First-principles data

r²SCAN+rVV10 gives MoF6 adsorbed on clean Ta(110) (1.23 nm² supercell) (remark: the adsorbed molecule has a nearly broken bond) a shortest F–Ta distance between the molecule and the surface (F in the molecule, Ta in the surface) of 2.06 angstrom, a maximum fractional increase in the molecule's Mo-F bond length upon adsorption of 21 % and a net molecular charge in the adsorbed state (Bader partitioning) of -1.69 e.